formula, space group, case, method, "interatomic distance d_Al–O from the defect Al, averaged over 3 adjacent O atoms [Å]"
quartz (SiO₂), P3₂21, "Al–As complex (Al_Si–As_Si), charge 0, C1 symmetry", PBEsol at r2SCAN's lattice, 1.724